Formula & Case & Theory & Remark & Total-energy difference E − E(polar) [meV per 4-atom cell] \\
\hline
two-dimensional GeS monolayer with the SnS-type lattice & at +4% biaxial strain, in a form with the cell's two metals shifted opposite ways, on the polar form's lattice & r2SCAN+rVV10 & not checked against measurements & 227.60 \\
two-dimensional GeSe monolayer with the SnS-type lattice & at +2% strain along the zigzag axis with the other axis held, in a form with the polar displacement turned along the zigzag axis, on the polar form's lattice & r2SCAN+rVV10 & not checked against measurements & 508.35 \\